Simulation summary

- trigonal copper tin antimonide CuSnSb [No. 156], neutral native Sn interstitial, supercell of 27 atoms: TASK D(E) averaged from about 0.4 eV below to about 0.4 eV above E_F 0.396 states/eV per atom
- Ag12AlSn3 [P4/mmm], Au substituting for Ag (site 1 of 5), 8.33% Au: v2-sregTM (remark: doubtful) D(E) averaged from about 0.4 eV below to about 0.4 eV above E_F 0.281 states/eV per atom
- orthorhombic Ag2SbTe2Se [No. 36]: HSE06 D(E) averaged from about 0.4 eV below to about 0.4 eV above E_F 0.589 states/eV per atom
- monoclinic iridium silver bismuth oxide IrAgBi2O8 [No. 10], substitutional Te impurity at the Bi site, site fraction 1/4: r2SCAN D(E) averaged from about 0.4 eV below to about 0.4 eV above E_F 0.416 states/eV per atom
- TiTaNiAu [P4mm]: HSE12s D(E) averaged from about 0.4 eV below to about 0.4 eV above E_F 0.386 states/eV per atom
- CsCl-type ScPd, substitutional Cd impurity at the Pd site, site fraction 1/16: HSE06 D(E) averaged from about 0.4 eV below to about 0.4 eV above E_F 0.511 states/eV per atom
- rocksalt cadmium(II) selenide, substitutional As impurity at the Cd site, site fraction 1/16: HSE06 D(E) averaged from about 0.4 eV below to about 0.4 eV above E_F 0.093 states/eV per atom
- monoclinic YVOSe2 [No. 12], substitutional La impurity at the Y site, site fraction 1/6: r2SCAN D(E) averaged from about 0.4 eV below to about 0.4 eV above E_F 0.238 states/eV per atom, spin polarization ratio near the Fermi energy 90.79 %, net μ_spin per cell 12.05 Bohr magnetons, largest atomic spin magnetic moment 1.952 Bohr magnetons
- PtCu3Zn4 [Pmma], Ga substituting for Zn (site 2 of 2), 1 in 16: HSE03 D(E) averaged from about 0.4 eV below to about 0.4 eV above E_F 0.249 states/eV per atom
- cubic lanthanum indium carbide La6In2C [No. 225], neutral In antisite on the La site, supercell of 36 atoms: PBEsol D(E) averaged from about 0.4 eV below to about 0.4 eV above E_F 1.008 states/eV per atom
- monoclinic ordered LaFeSi1.25Ge0.75 [No. 8]: r²SCAN+rVV10 D(E) averaged from about 0.4 eV below to about 0.4 eV above E_F 0.523 states/eV per atom
- rhombohedral Nb-Ru-Co compound Nb2RuCo3 [No. 166]: r2SCAN D(E) averaged from about 0.4 eV below to about 0.4 eV above E_F 1.396 states/eV per atom
- Ti2GaC MAX phase [No. 194], substitutional Pt impurity at the Ti site, site fraction 1/16: PBEsol D(E) averaged from about 0.4 eV below to about 0.4 eV above E_F 0.451 states/eV per atom
- tetragonal magnesium chromium manganese oxide Mg6CrMnO8 [No. 123], neutral native O interstitial, supercell of 32 atoms: r²SCAN+rVV10 D(E) averaged from about 0.4 eV below to about 0.4 eV above E_F 0.044 states/eV per atom, spin polarization ratio near the Fermi energy 99.99 %, net μ_spin per cell 16 Bohr magnetons, largest atomic spin magnetic moment 4.218 Bohr magnetons
- tetragonal Sc-Hf-Zn compound ScHf4Zn5 [No. 123], substitutional W impurity at the Sc site, site fraction 1/4: r2SCAN D(E) averaged from about 0.4 eV below to about 0.4 eV above E_F 0.451 states/eV per atom
- orthorhombic lanthanum nickel copper silicide La2NiCuSi4 [No. 38]: LDA D(E) averaged from about 0.4 eV below to about 0.4 eV above E_F 0.314 states/eV per atom
- Sc2TaBC [C2]: rev-vdW-DF2 D(E) averaged from about 0.4 eV below to about 0.4 eV above E_F 0.555 states/eV per atom
- tetragonal Ca-Mg-Ga compound Ca4MgGa3 [No. 123], neutral Ga vacancy (site 2 of 3), supercell of 32 atoms: r²SCAN+SOC D(E) averaged from about 0.4 eV below to about 0.4 eV above E_F 0.474 states/eV per atom
- Nb3CN2 [P-6m2]: r²SCAN+SOC D(E) averaged from about 0.4 eV below to about 0.4 eV above E_F 0.389 states/eV per atom
- monoclinic Sr-Sn-Bi compound Sr4Sn2Bi5 [No. 10]: LDA D(E) averaged from about 0.4 eV below to about 0.4 eV above E_F 0.470 states/eV per atom
- orthorhombic Sr-Au-In compound SrAuIn [No. 62]: PBEsol D(E) averaged from about 0.4 eV below to about 0.4 eV above E_F 0.497 states/eV per atom
- tetragonal La-Ag-In-Al compound La2Ag3InAl4 [No. 115], neutral Ag antisite on the La site, supercell of 30 atoms: LDA D(E) averaged from about 0.4 eV below to about 0.4 eV above E_F 0.428 states/eV per atom
- Co3PdNi [R3m]: r²SCAN-L D(E) averaged from about 0.4 eV below to about 0.4 eV above E_F 1.075 states/eV per atom, spin polarization ratio near the Fermi energy -70.09 %, largest atomic spin magnetic moment 1.816 Bohr magnetons
- MnAl [Pm-3m]: HSE06 D(E) averaged from about 0.4 eV below to about 0.4 eV above E_F 0.331 states/eV per atom, spin polarization ratio near the Fermi energy -55.62 %, largest atomic spin magnetic moment 3.915 Bohr magnetons [expt.: MnAl (τ, P4/mmm): ordered moment = 1.94 μB (for Mn)]
- tetragonal platinum nickel germanide PtNi3Ge2 [No. 99]: LDA D(E) averaged from about 0.4 eV below to about 0.4 eV above E_F 0.290 states/eV per atom
- tetragonal lanthanum copper iridium germanide LaCuIrGe2 [No. 119], substitutional Co impurity at the Ir site, site fraction 1/5: PBEsol D(E) averaged from about 0.4 eV below to about 0.4 eV above E_F 0.662 states/eV per atom, spin polarization ratio near the Fermi energy -5.53 %, net μ_spin per cell 0.935 Bohr magnetons, largest atomic spin magnetic moment 0.798 Bohr magnetons
- hexagonal hafnium zinc antimonide Hf5ZnSb3 [No. 193], substitutional In impurity at the Sb site, 16.7% In doping: HSE06 D(E) averaged from about 0.4 eV below to about 0.4 eV above E_F 0.399 states/eV per atom
- TiNi2Cu [Pmmn], Nb substituting for Ti, 1 in 8: r2SCAN D(E) averaged from about 0.4 eV below to about 0.4 eV above E_F 0.520 states/eV per atom
- Ni3Au4 [I4/mmm], neutral H interstitial, 35-atom cell: r2SCAN (remark: doubtful) D(E) averaged from about 0.4 eV below to about 0.4 eV above E_F 0.755 states/eV per atom, spin polarization ratio near the Fermi energy -11.35 %, net μ_spin per cell 3.993 Bohr magnetons, largest atomic spin magnetic moment 0.761 Bohr magnetons
- tetragonal calcium ruthenium zinc boride CaRu2Zn2B [No. 123], substitutional Au impurity at the Ru site, site fraction 1/8: PBEsol D(E) averaged from about 0.4 eV below to about 0.4 eV above E_F 0.511 states/eV per atom
- MgAu3Cu [C2/c], Sn substituting for Mg, 1 in 6: OFR2 D(E) averaged from about 0.4 eV below to about 0.4 eV above E_F 0.288 states/eV per atom
- orthorhombic ordered Ta0.5Nb1.5Ru [No. 38]: r2SCAN (remark: doubtful: the average over energy may be far from the value at the Fermi level itself, and can even change the other way) D(E) averaged from about 0.4 eV below to about 0.4 eV above E_F 0.821 states/eV per atom